First-principles data

[r²SCAN+rVV10] rhombohedral CuSe (cupric selenide) (R-3m, no. 166): first-step O2 uptake by mass = 5.6 %
[r²SCAN] CdTeS3 (P21/c): first-step O2 uptake by mass = 19.0 %
[r²SCAN] triclinic SbAsS3 (P-1, no. 2): first-step O2 uptake by mass = 16.4 %